First-principles data

Calculations on solid Y(C5Me5)2(allyl) (molecular crystal, space group P21/c, 4 formula units per primitive cell) with rev-vdW-DF2 yield an average length of the Y–C bonds of 2.646 Å, a shortest intermolecular d(C···H) of 2.67 Å, a minimum intermolecular H–H distance of 2.25 Å and a minimum intermolecular C–C distance of 3.40 Å.